First-principles data

HfO2 (space group Pca21), Y on Hf's site next to Zr on Hf's site, charge +1, spin 1, about C1 symmetry, nucleus: Hf with 7 O at 2.05 to 2.21 Å, 4.2 Å from the atom with the most spin by PBEsol on HSE06 geometries (remark: the electron may be partly the host's own; the isotropic part lacks core polarization) => isotropic ¹⁷⁷Hf hyperfine coupling a -8.36 MHz, axial ¹⁷⁷Hf hyperfine coupling b (A∥ = a + 2b) 0.23 MHz